Computed values

Q: What does r2SCAN give for Yb2Ru2O7 (space group Fd-3m) (at 300 K)?
A: The frequency below which phonons contribute 50% of κL is 49 cm⁻¹ and the frequency below which phonons contribute 90% of κL is 189 cm⁻¹.